Computed values

Crystal	Symmetry	Theory	Result
BaAl3	P63/mmc	r2SCAN	average Bader charge of Ba 1.16 e; average Bader charge of Al -0.39 e
Na$_7$U$_5$Si$_4$O$_{24}$	P$\bar{1}$, No. 2	r2SCAN+U	average Bader charge of Na 0.90 e; average Bader charge of U 2.88 e; average Bader charge of Si 3.31 e; average Bader charge of O -1.41 e
Ta$_3$CoN	P$\bar{1}$, No. 2	r2SCAN	average Bader charge of Ta 1.11 e; average Bader charge of Co -1.47 e; average Bader charge of N -1.87 e
Mg$_2$In$_3$Ga$_2$	P$\bar{1}$, No. 2	r2SCAN	average Bader charge of Mg 1.50 e; average Bader charge of In -0.38 e; average Bader charge of Ga -0.93 e
AsI$_3$F$_6$	P$\bar{1}$, No. 2	r2SCAN+rVV10	average Bader charge of As 3.25 e; average Bader charge of I 0.32 e; average Bader charge of F -0.70 e
ordered Sn$_{0.25}$Ge$_{0.75}$Cl$_2$	P1, No. 1	r2SCAN+rVV10	average Bader charge of Sn 1.34 e; average Bader charge of Ge 1.17 e; average Bader charge of Cl -0.61 e
Zr$_5$Pb$_3$Te	P6$_3$/mcm, No. 193	r2SCAN	average Bader charge of Zr 1.12 e; average Bader charge of Pb -1.49 e; average Bader charge of Te -1.13 e
Zr$_6$VRu$_5$	Immm, No. 71	r2SCAN	average Bader charge of Zr 1.45 e; average Bader charge of V 0.05 e; average Bader charge of Ru -1.75 e